DFT results

Task: estimate the r2SCAN+rVV10 result for an inhibitor layer of methanesulfonic acid (bound by MeSO3H + OH* → CH3SO3* + H2O) on amorphous SiO2 with 4.1 OH per 100 Å² of surface (1.45 nm² supercell, coverage of 0.7 molecules/nm²) (remark: one patch of a glass that a learned potential made; the slab has a lower form).
Answer: mean O-Si bond length to the surface 1.67 Å, mean net Bader charge of the largest adsorbed fragment per molecule -0.84 e and Δμ per cell vs. the uninhibited surface (positive for positive end outward) 0.30 e Å